First-principles data

Formula & Space group & measured & Functional & Result \\
\hline
BeK2B2O5 & C2 & - & DFT-r2SCAN & static dielectric constant 6 \\
AuHgP & F-43m & - & r²SCAN with spin-orbit coupling & inversion energy by r2SCAN (negative if inverted) -2.52 eV \\
Rh2MoB2 & P31 & - & DFT-r2SCAN & density 9.84 g/cm³; energy above competing phases 95 meV/atom; cohesive energy 6.11 eV/atom; states at Fermi level 0.50 per eV per atom \\
Nb2C & P-3m1 & Nb2C (phase not stated): linear thermal expansion coefficient = 8.7 10⁻⁶/K & PBEsol, fully quasi-harmonic & mean linear thermal expansion at 300 K in the full quasi-harmonic approximation by PBEsol 4.5 10⁻⁶/K \\
YBC & C2/m & - & DFT-r2SCAN & net magnetic moment 0.0 μB/atom \\
NaKAs2H4 & I4/mcm & - & r²SCAN+rVV10 & volume 18 Å³/atom \\
Lu2MgSe4 & P2/m & - & r²SCAN+rVV10 & volume 25 Å³/atom \\
NiLaGeN & P4/nmm & - & DFT-r2SCAN & density 7.36 g/cm³; energy above competing phases -79 meV/atom; cohesive energy 5.29 eV/atom; states at Fermi level 0.34 per eV per atom \\